When the reaction O-[C3H9Si]* + Ru(EtCp)2 → O-Ru(EtCp)* + [C3H9Si]EtCp (Ru(EtCp)2 = bis(ethylcyclopentadienyl)ruthenium) at a full inhibitor layer of hexamethyldisilazane (bound by SiMe3(NHSiMe3) + H* → SiC3H9* + SiC3H11N; 2.8 per nm²), less one molecule per cell, on a-SiO2 with a surface OH coverage of 4.1 per nm² (cell footprint 1.45 nm², gas pressure set to 10 Pa) is calculated with transition-state theory on optB88-vdW//r2SCAN+rVV10 (remark: not checked against measurements; a higher saddle may lie on the way; from a constrained structure, not a true saddle; one patch of a glass that a learned potential made; the slab has a lower form; with estimated vibrations), the lg(k/s⁻¹) for the reaction starting from the adsorbed state, 250 °C is -25.2.